Calculated properties

Formula; System; Method; Remark; Quadrupole coupling C_Q of ¹⁷O [MHz]; Field-gradient asymmetry η
amorphous InGaZnO4 of low density (4.75 g/cm³); O atom (bonded to 1 In, 2 Ga and 1 Zn at 1.88 to 2.27 Å), defect-free, quenched sample 5; r2SCAN meta-GGA; "such values missed their lab check; a learned potential made the glass"; -3.11; 0.47